First-principles data

one Se atom on free-standing monolayer 1H-MoS₂ with two S vacancies, one in each face and as close as they can be, at the point of landing; r²SCAN+rVV10; theoretical E_LUMO − E_HOMO at Γ (79 sheet atoms per periodic cell): 1.24 eV